Calculated properties

PtIn2 [Fm-3m]
functional: GGA-PBEsol
stiffness matrix element C44: 32.83 GPa

Li3Pb [Fm-3m], using the Li3Ge cell parameters
functional: GGA-PBEsol
stiffness matrix element C44: 48.98 GPa
Voigt-Reuss-Hill Poisson ratio ν_VRH: 0.291
polycrystalline longitudinal sound velocity: 3.907 km/s
shear sound speed (polycrystalline): 2.121 km/s
Θ_D (elastic): 288.3 K

elemental sulfur [P3121]
functional: GGA-PBEsol
remark: doubtful
stiffness matrix element C44: 7.67 GPa
Voigt-Reuss-Hill Poisson ratio ν_VRH: 0.257
observed: S (amorphous, glassy): Poisson's ratio 0.379 (273 K)

TiMoN [I-4m2]
functional: PET-OMAD-S (machine-learned potential)
stiffness matrix element C44: 89.35 GPa
Voigt-Reuss-Hill Poisson ratio ν_VRH: 0.295
polycrystalline longitudinal sound velocity: 6.924 km/s
shear sound speed (polycrystalline): 3.733 km/s
Θ_D (elastic): 547.0 K

TlAlSb2 [P-4m2], using the InAlSb2 cell parameters
functional: GGA-PBE
stiffness matrix element C44: 25.95 GPa
Voigt-Reuss-Hill Poisson ratio ν_VRH: 0.311
polycrystalline longitudinal sound velocity: 3.474 km/s
shear sound speed (polycrystalline): 1.819 km/s
Θ_D (elastic): 188.2 K

AgCuIn4 [I422]
functional: MACE-MPA-0 (machine-learned potential)
stiffness matrix element C44: 8.37 GPa

Sr2Ge [P63/mmc]
functional: SevenNet-0 (machine-learned potential)
stiffness matrix element C44: 14.20 GPa

HgS [P63mc]
functional: r²SCAN
remark: doubtful
stiffness matrix element C44: 11.29 GPa
Voigt-Reuss-Hill Poisson ratio ν_VRH: 0.395
polycrystalline longitudinal sound velocity: 3.201 km/s
shear sound speed (polycrystalline): 1.334 km/s
Θ_D (elastic): 151.6 K
observed: HgS (cinnabar, P3121): longitudinal speed of sound 2.4 km/s, transverse speed of sound 1.27 km/s; HgS (phase not stated): Debye temperature 152 K (calorimetric, extrapolated to 0 K)

Ta3SnTe6 [P63/mcm]
functional: MACE-MPA-0 (machine-learned potential)
stiffness matrix element C44: 16.69 GPa
Voigt-Reuss-Hill Poisson ratio ν_VRH: 0.239
polycrystalline longitudinal sound velocity: 2.808 km/s
shear sound speed (polycrystalline): 1.645 km/s
Θ_D (elastic): 175.4 K

BiSbSTe2 [R3m]
functional: PET-OMat-S+D3(BJ) (machine-learned potential)
stiffness matrix element C44: 24.37 GPa

Cd6S3SeTe2 [P3m1]
functional: Stillinger-Weber (force field)
stiffness matrix element C44: 27.17 GPa
Voigt-Reuss-Hill Poisson ratio ν_VRH: 0.266
polycrystalline longitudinal sound velocity: 4.050 km/s
shear sound speed (polycrystalline): 2.287 km/s
Θ_D (elastic): 249.1 K

Hg3S2Te [P3m1]
functional: r²SCAN
stiffness matrix element C44: 9.60 GPa
Voigt-Reuss-Hill Poisson ratio ν_VRH: 0.385
polycrystalline longitudinal sound velocity: 2.959 km/s
shear sound speed (polycrystalline): 1.280 km/s
Θ_D (elastic): 139.7 K

PbCdSb4O12 [P-31m]
functional: SevenNet-l3i5 (machine-learned potential)
stiffness matrix element C44: 31.88 GPa

Hf2SSe3 [P3m1]
functional: PET-OMat-S+D3(BJ) (machine-learned potential)
stiffness matrix element C44: 15.69 GPa
Voigt-Reuss-Hill Poisson ratio ν_VRH: 0.216

Mg2Co3O5 [I-4m2]
functional: SevenNet-0 (machine-learned potential)
stiffness matrix element C44: 45.59 GPa
Voigt-Reuss-Hill Poisson ratio ν_VRH: 0.381
polycrystalline longitudinal sound velocity: 6.184 km/s
shear sound speed (polycrystalline): 2.714 km/s
Θ_D (elastic): 395.7 K

Pt2AgIn [P4/mmm]
functional: MACE-MPA-0 (machine-learned potential)
stiffness matrix element C44: 59.78 GPa
Voigt-Reuss-Hill Poisson ratio ν_VRH: 0.348
polycrystalline longitudinal sound velocity: 3.784 km/s
shear sound speed (polycrystalline): 1.826 km/s
Θ_D (elastic): 237.1 K